Calculated properties

Ra2AuInO4 in P4/mmm, -0.75% biaxial strain in the (110) plane by r2SCAN+D3(BJ) → volume 18.7 Å³/atom
ditungsten nitride in P6_3/mmc, +4.5% biaxial strain parallel to (10-10) by r2SCAN → density of states within about 0.2 eV of the Fermi level 0.533 states/eV per atom, mean in-plane stress, positive in tension 21.78 GPa
PdNiGe in P4/nmm, under uniaxial strain of +0.5% in the [001] direction by PBEsol → volume 13.3 Å³/atom
Ti3TaGa2N2 in P3m1 by r2SCAN+SOC → density of states within about 0.2 eV of the Fermi level 0.445 states/eV per atom
YAlN2 in P3m1 by PBEsol → static dielectric constant 12.4
Fe5SiAs in P4/mmm by HSE06 (remark: doubtful: it includes the strain energy of another functional's geometry) → formation energy 0.08 eV/atom
Na4RaP2 in R-3m by N12-SX → calculated smallest direct gap 1.425 eV, hole mass (harmonic mean over directions) 0.770 m_e
Co4HfTaSi4 in Cmmm by PBEsol → volume 12.7 Å³/atom
AgCu6Si in P-6m2 by WC → calculated band gap 0.00 eV
ordered Zn0.5Hg0.5Te in P3m1 by HSE06 → volume 32.1 Å³/atom
baddeleyite-type titanium dioxide in P2_1/c by PET-OMAD-S (machine-learned potential) → mean lattice thermal conductivity at 300 K 10.04 W/(m K), mean lattice thermal conductivity at 300 K with a single isotope of each element 10.09 W/(m K); vs lab value: TiO2 (phase not stated): thermal conductivity = 0.09 W/(cm K) (273 K)
Ba6CoNi2Ge3 in Cm by r2SCAN (remark: doubtful) → volume 36.4 Å³/atom
Ba3Ca3Se5S in Cm by r2SCAN → calculated band gap 2.30 eV
MgScPt in I4mm by PBEsol → resistivity times mean free path, ρλ (mean over directions) 19.60 10⁻¹⁶ Ω m², resistivity times mean free path, ρλ (in the basal plane) 16.00 10⁻¹⁶ Ω m², resistivity times mean free path, ρλ (along c) 35.61 10⁻¹⁶ Ω m², Poisson's ratio (Hill average) 0.314, longitudinal speed of sound in a polycrystal 4.117 km/s, transverse speed of sound in a polycrystal 2.145 km/s
Mg6PbO8 in Fm-3m by r2SCAN+rVV10 → calculated smallest direct gap 2.907 eV
VTaCB in P-6m2 by r2SCAN → resistivity from phonons at 300 K (in the basal plane) 33.27 μΩ cm, resistivity from phonons at 300 K (along c) 7.993 μΩ cm, electron-phonon coupling constant λ 0.330, electrons' mean free path at 300 K 9.970 nm